Q: What does r2SCAN give for TlCd2NpO6 (space group R3)?
A: The volume is 16 Å³ per atom.

Task: estimate the r2SCAN result for BaCa2F8 (space group C2/m).
Answer: volume 15 Å³ per atom

Q: What does r2SCAN+rVV10 give for AgLaSb<sub>2</sub> (space group P4/nmm, No. 129)?
A: The volume is 26 Å³ per atom.

Task: estimate the r2SCAN result for GeTa3S6 (space group P63/mcm).
Answer: volume 20 Å³ per atom

Q: What does r2SCAN+rVV10 give for Na2NpCl6 (space group P42/mnm)?
A: The volume is 28 Å³ per atom.

Q: What does r2SCAN+rVV10 give for Ca<sub>3</sub>Na<sub>2</sub>Br<sub>8</sub> (space group C2/m, No. 12)?
A: The volume is 31 Å³ per atom.

Task: estimate the r2SCAN+rVV10 result for PaScBr<sub>6</sub> (space group C2/m, No. 12).
Answer: volume 32 Å³ per atom

Task: estimate the r2SCAN result for CuMn<sub>2</sub>Sb<sub>3</sub> (space group P-4m2, No. 115).
Answer: volume 19 Å³ per atom